Computed values

Th2Ni11Zn6 (R-3m), (0001) surface, no spin / r2SCAN / specific surface energy 1.73 J m⁻²
corundum-type Ti2O3 (R-3c), (11-20) surface / PBEsol / specific surface energy 1.43 J m⁻²
triclinic Ag₂Rb₄H₃I₄F₅ (100) (P1) / r2SCAN+rVV10 / specific surface energy 0.29 J m⁻²
triclinic K₁₅Ga₇Al₈O₂₈NH₂F₃ (011) (P1) / r2SCAN (remark: may be polar) / specific surface energy 0.86 J m⁻²
Na5In2Ga3O10 (P-1), (132) surface / r2SCAN+rVV10 / specific surface energy 0.88 J m⁻²
monoclinic MgCaSrTeO₆ (011) (Pc) / r2SCAN / specific surface energy 1.39 J m⁻²
rhombohedral AlMg₁₅Te₈Se₈ (11-20) (R3m) / r2SCAN / specific surface energy 0.40 J m⁻²
orthorhombic Ga₆La₄O₁₅ (011) (Ima2) / r2SCAN / specific surface energy 1.21 J m⁻²
orthorhombic Hf₂MgO₅ (001) (Cmcm) / r2SCAN / specific surface energy 1.19 J m⁻²
tetragonal Ti₁₀ON₁₀ (001) (P4/mmm) / r2SCAN / specific surface energy 0.88 J m⁻²
NaCl-type zirconium monosulfide (100) / r2SCAN / specific surface energy 0.23 J m⁻²
hexagonal ZnBe₂Na₃P₃ (10-11) (P-62m) / r2SCAN / specific surface energy 0.69 J m⁻²